DFT results

HSE06 ΔSCF on r2SCAN+rVV10 geometries gives a surface N atom (bonded to H and 2 Si; 0.3 Å below the adsorbate-free surface's top heavy atom; one of 2 alike) beside reacted SiH3(NiPr2) (split into C6H14NSi (on N and Si), H (on Si) and 2 × H (on N)) on clean β-Si₃N₄(0001) surface (coverage 0.67 per nm²) (remark: its lab check passed, but had no case like this; the surface is metastable, as it has a lower form; other products may be lower) a N 1s BE (vs. E_vac of the adsorbate-free surface, one-point calibration to experiment) of 403.16 eV and a N 1s CLS relative to the substrate component of 0.50 eV.